First-principles data

monoclinic AgCuAl in C2/m, biaxially strained by +1.5% in the (001) plane by DFT-r2SCAN → a-axis lattice constant 9.211 Å, unit-cell parameter b 2.902 Å, lattice constant c 7.046 Å, density 7.518 g cm⁻³, mean nearest-neighbor separation 2.619 Å, smallest first-neighbour distance of aluminum 2.582 Å
rhombohedral PdAu in R-3m, biaxially strained by +2.4% in the (10-10) plane by DFT-PBEsol → a-axis lattice constant 2.779 Å, lattice constant c 14.04 Å, density 15.70 g cm⁻³, mean nearest-neighbor separation 2.779 Å, smallest first-neighbour distance of palladium 2.779 Å, longest Pd bond length in the first coordination shell 2.888 Å